Formula, Space group, Method, Result
C11H8FeN4O7, "P-1, #2", r2SCAN+rVV10, magnetic moment on the iron atom 3.55 μ_B
strontium magnesium vanadium fluoride SrMg2VF8, "Cmmm, #65", r2SCAN+U, elastic stiffness constant C44 13.8 GPa; elastic stiffness constant C55 56.1 GPa; elastic stiffness constant C66 11.8 GPa
TiTaB, Cmcm, r²SCAN, "ε″ (interband, 3 eV) 16; ε″ (interband, 5 eV) 12"
C6H5O7PSSn2, "P-1, #2", r2SCAN+rVV10 shifted to the HSE06 gap, lowest photon energy with direct absorption coefficient α_dir ≥ 1 μm⁻¹ 4.28 eV; theoretical optical absorption onset relative to Eg 0.10 eV; lowest photon energy with direct absorption coefficient α_dir ≥ 10 μm⁻¹ 4.89 eV; direct absorption coefficient at 589 nm 0.00 per μm; ideal PCE at 0.5 μm absorber thickness (direct transitions only) 0.0 %